DFT results

With phonons at Γ and the response to a field (r2SCAN+rVV10), we obtain for tetragonal Sr$_{4}$BiNTe [I4mm] (temperature: 600, carriers: holes, doping: 19) a static dielectric constant ε$_{s}$ (AMSET input) of 17.6 and an effective polar optical phonon energy of 24 meV.
Calculations on TaRhSn [F-43m] with phonons at Γ and the response to a field (r2SCAN) yield a static dielectric constant ε$_{s}$ (AMSET input) of 26.7 and an effective polar optical phonon energy of 31 meV.
Calculations on 1T-tin(IV) selenide with phonons at Γ and the response to a field (r2SCAN+rVV10) yield a static dielectric constant ε$_{s}$ (AMSET input) of 16.6 and an effective polar optical phonon energy of 27 meV.
Calculations on chalcopyrite AgGaS2 [I-42d] with phonons at Γ and the response to a field (r2SCAN+rVV10) yield a static dielectric constant ε$_{s}$ (AMSET input) of 8.9 and an effective polar optical phonon energy of 38 meV.
Calculations on chalcopyrite-type zinc tin phosphide with phonons at Γ and the response to a field (r2SCAN) yield a static dielectric constant ε$_{s}$ (AMSET input) of 12.8 and an effective polar optical phonon energy of 42 meV.
With phonons at Γ and the response to a field (r2SCAN+rVV10), we obtain for tetragonal Si$_{2}$BP [I$\bar{4}$2d] (temperature: 900, bands: hse06, carriers: electrons, doping: 19) a static dielectric constant ε$_{s}$ (AMSET input) of 11.8 and an effective polar optical phonon energy of 81 meV.
With phonons at Γ and the response to a field (r2SCAN+rVV10), we obtain for tetragonal ordered Mg$_{0.8}$Zn$_{0.2}$Se [I$\bar{4}$] (temperature: 600, bands: hse06, carriers: electrons, doping: 19) a static dielectric constant ε$_{s}$ (AMSET input) of 7.1 and an effective polar optical phonon energy of 39 meV.
With phonons at Γ and the response to a field (r2SCAN+rVV10), we obtain for Ag2BeSiTe4 [I-4] a static dielectric constant ε$_{s}$ (AMSET input) of 10.6 and an effective polar optical phonon energy of 24 meV.
With phonons at Γ and the response to a field (r2SCAN), we obtain for tetragonal Mg$_{2}$GeSiP$_{4}$ [I$\bar{4}$] a static dielectric constant ε$_{s}$ (AMSET input) of 10.4 and an effective polar optical phonon energy of 51 meV.
With phonons at Γ and the response to a field (r2SCAN+rVV10), we obtain for tetragonal ordered MgSe$_{0.5}$S$_{0.5}$ [P$\bar{4}$m2] a static dielectric constant ε$_{s}$ (AMSET input) of 6.4 and an effective polar optical phonon energy of 48 meV.
Calculations on Zn3BeS4 [R3m] (temperature: 600, carriers: electrons, doping: 19) with phonons at Γ and the response to a field (r2SCAN+rVV10) yield a static dielectric constant ε$_{s}$ (AMSET input) of 8.2 and an effective polar optical phonon energy of 48 meV.
With phonons at Γ and the response to a field (r2SCAN+rVV10), we obtain for rhombohedral ordered RuSe$_{0.5}$S$_{1.5}$ [R$\bar{3}$] (temperature: 600, bands: hse06, carriers: electrons, doping: 19) a static dielectric constant ε$_{s}$ (AMSET input) of 18.6 and an effective polar optical phonon energy of 43 meV.